{"compound": "RuSe2", "space_group": "Pa-3", "method": "DFT-r2SCAN", "VB1–VB2 splitting [eV]": 0.00}
{"compound": "Na3YSc2Se6", "space_group": "C2/m, monoclinic", "method": "DFT-r2SCAN", "VB1–VB2 splitting [eV]": 0.00}
{"compound": "SmBi2O4Br", "space_group": "P4/mmm, tetragonal", "method": "DFT-r2SCAN", "VB1–VB2 splitting [eV]": 0.63}
{"compound": "Ca3C3Se", "space_group": "Cmmm, orthorhombic", "method": "DFT-r2SCAN", "VB1–VB2 splitting [eV]": 0.37}
{"compound": "CsRb2Ag3P2", "space_group": "R-3m, rhombohedral", "method": "r²SCAN+rVV10", "VB1–VB2 splitting [eV]": 0.00}
{"compound": "C4HBr2NO2", "space_group": "P21/c, monoclinic", "method": "r²SCAN+rVV10", "VB1–VB2 splitting [eV]": 0.00}
{"compound": "Na4Ga3Si3O12Cl sodalite", "method": "DFT-r2SCAN", "VB1–VB2 splitting [eV]": 0.00}
{"compound": "Fr2Se3", "space_group": "Cmc21, orthorhombic", "method": "r²SCAN+rVV10", "VB1–VB2 splitting [eV]": 0.00}